Simulation summary

Compound  Symmetry  Theory  Highest spin moment of any atom [Bohr magnetons]
Fe3ZnSi6  R-3m, No. 166  DFT-PBE  0.150
GdAu2Sb2  P21/m  PBE+U  6.900
KMoTl2F6  Fm-3m, No. 225  HSE06@PBE  2.456
La3Fe5SnO14  P321, No. 150  PBE+U  4.230